Calculated properties

Task: estimate the PET-OMAD-S (machine-learned potential) result for Al2CuPtTi2 (P-6m2).
Answer: Hill-averaged shear modulus GH 52.88 GPa, Hill Young's modulus EH 141.5 GPa, C11 255.6 GPa, C12 122.1 GPa, C13 98.33 GPa and C33 184.6 GPa

Q: What does SevenNet-0 (machine-learned potential) give for Ni2VNb5 (P-4m2)?
A: The Hill-averaged shear modulus GH is 40.16 GPa, the Hill Young's modulus EH is 112.2 GPa, the Γ-point frequency of the computational cell's topmost phonon branch is 193.1 cm^-1, the mixing enthalpy with respect to Pm-3n V3Ni and Pm-3n Nb3Ni is 28.59 meV atom⁻¹, the Poisson's ratio (Voigt–Reuss–Hill average) is 0.397 and the longitudinal wave velocity of the polycrystalline aggregate is 5.339 km s⁻¹.

Task: estimate the SevenNet-0 (machine-learned potential) result for Pb2Sn2TiTa11 (C2).
Answer: Hill-averaged shear modulus GH 42.02 GPa, Hill Young's modulus EH 116.7 GPa, Γ-point frequency of the computational cell's topmost phonon branch 179.9 cm^-1, mixing enthalpy with respect to F4132 Ti6SnPb and F4132 Ta6SnPb 3.093 meV atom⁻¹, Poisson's ratio (Voigt–Reuss–Hill average) 0.388 and longitudinal wave velocity of the polycrystalline aggregate 3.967 km s⁻¹

Q: What does SevenNet-0 (machine-learned potential) give for NiCo3Pt4Mn (Imm2)?
A: The Hill-averaged shear modulus GH is 53.23 GPa, the Hill Young's modulus EH is 146.4 GPa, the Γ-point frequency of the computational cell's topmost phonon branch is 228.4 cm^-1, the mixing enthalpy with respect to I4/mmm MnPt4Ni4 and I4/mmm MnPt4Co4 is 1.819 meV atom⁻¹, the Poisson's ratio (Voigt–Reuss–Hill average) is 0.375 and the longitudinal wave velocity of the polycrystalline aggregate is 4.255 km s⁻¹.

Q: What does PET-OMat-S (machine-learned potential) give for Pd2AuZn3 (P4/mmm)?
A: The Hill-averaged shear modulus GH is 32.44 GPa, the Hill Young's modulus EH is 89.62 GPa, the C11 is 164.4 GPa, the C12 is 99.20 GPa, the C13 is 117.4 GPa and the C33 is 136.1 GPa.

Q: What does MACE-MPA-0 (machine-learned potential) give for Sr3SiO (Imma)?
A: The Hill-averaged shear modulus GH is 31.84 GPa, the Hill Young's modulus EH is 78.86 GPa, the Poisson's ratio (Voigt–Reuss–Hill average) is 0.238, the longitudinal wave velocity of the polycrystalline aggregate is 4.823 km s⁻¹, the polycrystalline transverse sound velocity is 2.827 km s⁻¹ and the Debye temperature from elastic constants is 316.7 K.

Task: estimate the EAM (force field) result for Cu5AgCo (R3m).
Answer: Hill-averaged shear modulus GH 30.05 GPa, Hill Young's modulus EH 83.31 GPa, C11 169.4 GPa, C12 96.46 GPa, C13 85.48 GPa and C33 228.8 GPa

Task: estimate the PET-OMat-S (machine-learned potential) result for ScCoPtGa (F-43m).
Answer: Hill-averaged shear modulus GH 36.17 GPa, Hill Young's modulus EH 100.5 GPa, C11 168.5 GPa, C12 141.3 GPa, C44 67.85 GPa and Poisson's ratio (Voigt–Reuss–Hill average) 0.389